compound, space group, functional, reflectance (450 nm) [%], reflectance (550 nm) [%], reflectance (633 nm) [%], reflectance (650 nm) [%]
In5Rh6Mg, "Cmmm, #65", DFT-r2SCAN, 46, 51, 53, 53